crystal, case, functional, remark, core-level F 1s binding-energy shift (relative to F bonded to Mo in gaseous MoF6) [eV]
"hydroxylated monoclinic HfO2(001), with 7.6 bridging OH per nm²", "F atom (bonded to Mo, and to Hf of the surface) of intact adsorbed MoF6, coverage 0.95 per nm²", PBEsol ΔSCF on r2SCAN+rVV10 geometries, "not checked against measurements; at best metastable, as a reacted form is lower", -3.11